Simulation summary

We ran r2SCAN on r2SCAN+rVV10 geometries on a free-standing (-111) film of 5 cation layers cut from monoclinic (P21/c) Hf0.5Zr0.5O2 (Hf and Zr in alternate planes, with 1 × (O replaced by 2 Cl) on each face per 44 Å² cell) (remark: not checked against measurements) and found that its surface energy (mean of both faces, relative to the crystal and free HCl and H2O at 0 K) is 0.5 J/m2, its energy relative to the bulk monoclinic (P21/c) phase and free HCl and H2O at 0 K is 132.3 meV per cation, its energy change from the bare film (per O replaced by 2 Cl, taking up HCl and giving off H2O, negative if favorable) is -1.960 eV and its magnitude of the difference between its faces' vacuum levels is 0.03 eV.
When a free-standing (-111) film of 3 cation layers cut from monoclinic (P21/c) ZrO2 (bare) is calculated with one-shot HSE06 on r2SCAN+rVV10 orbitals and geometries (remark: not checked against measurements), the surface energy (mean of both faces) is 1.0 J/m2 and the energy relative to the bulk monoclinic (P21/c) phase is 483.0 meV per cation.
When an isolated slab with 6 metal-atom layers built from bulk P21/c HfO2 in the (100) orientation (HF adsorbed on both faces, 1 per 27 Å² on each) is calculated with one-shot HSE06 on r2SCAN+rVV10 orbitals and geometries (remark: not checked against measurements), the surface energy (mean of both faces, relative to the crystal and free HF at 0 K) is 0.5 J/m2, the energy relative to the bulk monoclinic (P21/c) phase and free HF at 0 K is 139.0 meV per cation and the energy change from the bare film (per HF taken up, negative if favorable) is -2.266 eV.